{"compound": "NaBiSn2O6", "space_group": "R3, rhombohedral", "method": "SevenNet-0 (machine-learned potential)", "lowest optical phonon at the zone centre (negative if imaginary) [cm⁻¹]": 117.2}